According to HSE06, Ca2WSeO8 [P2/c] (+0.75% uniaxial strain along [100]) has a longest O–neighbour distance in the first coordination sphere of 1.785 Å and a mean lateral strain ε_lat of -0.234 %.

According to SevenNet-l3i5+D3(BJ) (machine-learned potential), Sr2NiH4 [I4/mmm] (remark: without LO-TO splitting) has a top zone-centre optical mode of 1831 cm⁻¹.

According to HSE06+D3(BJ), C18H12F4 [P-1] (remark: doubtful) has a conduction-band effective mass of 1.95 m0.

According to r2SCAN, Y8C2BiAs3 [Amm2] has an E_form of -1.0 eV atom⁻¹.

At the PBEsol level, CuMnZrS4 [Imma] shows a volume per atom of 18 Å³ per atom.

At the rev-vdW-DF2 level, SO2 (sulfurous anhydride) [P2_1] shows an E_form of -1.2 eV atom⁻¹.

At the GFN1-xTB (tight binding) level, In4NP2As [Pm] (-3% equibiaxial strain in (100), other strain components zero) shows a strain energy of 21.05 meV per atom and an avg. in-plane stress (+ = tension) of -4.897 GPa.

According to WC, RuAl2 [I4/mmm] (under uniaxial strain of -2% in the [110] direction) has a volume per atom of 14 Å³ per atom.

At the HSE06+D3 level, TiPt2S3Se3 [P3m1] ((0001) in-plane biaxial strain of -1.6%) shows a volume per atom of 20 Å³ per atom.

At the optPBE-vdW level, InSb4S7 [P-3m1] shows an E_form of -0.4 eV atom⁻¹.

At the SevenNet-l3i5 (machine-learned potential) level, Sr4Al2C [I4_1/amd] (remark: without LO-TO splitting) shows a top zone-centre optical mode of 395 cm⁻¹.

At the v2-sregTM level, EuMgBi2 [I4/mmm] shows a net spin moment of 1.7 μB/atom.